DFT results

Compound  Space group  Functional  Heat of formation [eV per atom]
Co3In6Te (cobalt indium telluride)  No. 139  r²SCAN  0.0